Computed values

wurtzite GaN (P63mc), Li on Ga's site next to O on N's site, charge +1, spin 1, about C1 symmetry, nucleus: Ga with 4 N at 1.93 to 1.95 Å, 1.95 Å from the atom with the most spin, the 2nd highest in isotropic coupling's size of 3 such by PBEsol on HSE06 geometries (remark: the isotropic part lacks core polarization) → A_iso(⁶⁹Ga) -35.2 MHz, axial hyperfine coupling constant b of ⁶⁹Ga (with A∥ = a + 2b) 0.95 MHz